Calculated properties

At the HSE06 on r2SCAN+rVV10 geometries level, a free-standing (100) film of 5 cation layers cut from polar orthorhombic (Pca21) HfO2 (polar axis c, bare) (remark: not checked against measurements; the k-mesh can miss a band edge) shows an electron affinity measured from the bulk E$_{C}$ to the mean of the two surface vacuum levels of 2.62 eV.

According to HSE06 on r2SCAN+rVV10 geometries, a t-ZrO$_{2}$ (112) slab in vacuum (P42/nmc, 8 cation layers) (both surfaces with 1 × (2 F in place of one O) per 37 Å² cell each, indexed to a 3.6 Å × 3.6 Å × 5.2 Å cell) (remark: not checked against measurements; it may have no barrier to the lower form; only metastable; the k-mesh can miss a band edge) has an electron affinity measured from the bulk E$_{C}$ to the mean of the two surface vacuum levels of 3.90 eV.

At the r2SCAN+rVV10 level, a t-Hf$_{0.5}$Zr$_{0.5}$O$_{2}$ (112) slab in vacuum (P42/nmc, 8 cation layers) (orientation referred to a 3.6 Å × 3.6 Å × 5.2 Å cell, cation planes alternately Hf and Zr, 3 surface O replaced 1:1 with NH per 37 Å² on each face) (remark: not checked against measurements; sensitive to the arrangement of H; the k-mesh can miss a band edge) shows an electron affinity measured from the bulk E$_{C}$ to the mean of the two surface vacuum levels of 0.76 eV.